Simulation summary

* SiO2/Si(001), Si dangling bond (backed by three Si) with added F (charge 0; at the interface; nearest its centre are F at 0.8 Å, Si at 0.8 Å and Si at 2.7 Å) in a stack: PBEsol on HSE06 geometries (remark: atoms' shifts narrowly missed their lab check; one small model of the interface) defect-induced initial-state Si 2p core-level shift for one atom 0.8 Å from the defect center 0.80 eV, defect-induced initial-state Si 2p core-level shift for one atom 2.7 Å from the defect center -0.04 eV, defect-induced Si 2p XPS binding energy shift in the initial-state approximation, averaged over 2 atoms located 2.8 Å from the center of the defect -0.03 eV, defect-induced initial-state O 1s core-level shift for one atom 3.3 Å from the defect center -0.18 eV, defect-induced initial-state O 1s core-level shift for one atom 3.5 Å from the defect center 0.01 eV, defect-induced initial-state O 1s binding-energy shift for one atom 3.6 Å from the defect center (lower-valued of 2 site types at that distance) -0.12 eV
* film of HfO2 on SiO2-covered Si(001), interstitial H (charge +1; 1.3 Å into the amorphous SiO2 from the Si/SiO2 interface at the channel's upper face; nearest its centre are H at 0.0 Å, Si at 1.5 Å and O at 2.5 Å) in a stack: PBEsol on HSE06 geometries (remark: atoms' shifts narrowly missed their lab check; one small model of the interface) defect-induced initial-state Si 2p core-level shift for one atom 3.1 Å from the defect center 0.23 eV, defect-induced initial-state O 1s binding-energy shift for one atom 3.1 Å from the defect center (lower-valued of 2 site types at that distance) 0.05 eV, initial-state O 1s BE shift due to the defect for the atom with the higher of 2 distinct values 3.1 Å from its center 0.20 eV, defect-induced initial-state Si 2p binding-energy shift for one atom 3.2 Å from the defect center (lower-valued of 2 site types at that distance) 0.07 eV, initial-state Si 2p BE shift due to the defect for the atom with the higher of 2 distinct values 3.2 Å from its center 0.33 eV, defect-induced initial-state O 1s binding-energy shift for one atom 3.4 Å from the defect center (lower-valued of 2 site types at that distance) 0.06 eV